DFT results

Hf₃TiSe₄Te₄ (space group P3m1), neutral Hf-on-Te antisite (Hf_Te) (site 4 of 4), 36-atom supercell | r2SCAN+D3(BJ) | density of states within about 0.4 eV of the Fermi level: 0.450 states/eV per atom
potassium sodium titanium fluoride (KNaTiF₆) (space group P312), neutral O interstitial (Oᵢ), 27-atom supercell | GW (G₀W₀@r2SCAN) | computed widest gap near the Fermi level: 7.550 eV | computed gap between filled and empty levels: 7.550 eV
ScB4 (space group P4/mbm), (100) surface, 13.8 Å film | HSE06 | work function: 4.21 eV
intermetallic Cu₄Al (space group P3̄m1), (101̄1) slab, 9.0 Å slab | PBEsol | work function: 4.54 eV
strontium iridium rhodium antimonide (Sr₂IrRh₄Sb₃) (space group P4̄m2), neutral Sb vacancy (V_Sb) (5-fold site), pure-element reservoirs, 30-atom supercell | optB88-vdW (remark: doubtful: it includes the strain energy of another functional's geometry) | defect formation energy: 3.25 eV
Pd3Ni3GeSi2 (space group P31m), Sb substituting for Si, 1 in 6 | MGGAC | density of states within about 0.4 eV of the Fermi level: 0.238 states/eV per atom
In₄Al₃P₄As₃ (space group P1) | HSE06 | computed widest gap near the Fermi level: 1.829 eV | computed gap between filled and empty levels: 1.829 eV
Fr₂NaAsBr₆ (space group Fm3̄m), (110) slab, 15.6 Å slab | r²SCAN | ionization energy: 6.33 eV
intermetallic YTi₂Co₂ (space group I4/mmm), (100) slab, 16.4 Å slab | LDA | work function: 3.96 eV
MnGaGe (space group P4/nmm), Sb substituting for Ge, 1 in 8 | HSE06 | substitution energy: 0.17 eV
MgCd2Se2Te (space group P3m1) | HSE06 | computed smallest direct gap: 1.304 eV
intermetallic Sr₂CdBi₂ (space group Cmc2₁) | r²SCAN | computed band gap: 0.40 eV